## o-HfO2 in Pca21, Cr interstitial (Cr_i), in the lowest-energy configuration along its migration path
DFT-r2SCAN results
remark: not checked against measurements
relaxation volume ΔV_rel of the 0 charge state: 11.2 Å3